Computed values

According to r2SCAN, an O vacancy near the interface of amorphous Al2O3 on amorphous SiO2 (5.2 Å into the amorphous Al2O3 from interface 1, at a site bonded to 4 Al) (remark: one site in one model; a metastable level in HSE06; the glass itself may hold the carrier; not converged with the cell's size; the same calculation in HSE06 missed its lab check) has a transition level above valence band of amorphous Al2O3 (-1/-2) of 4.04 eV.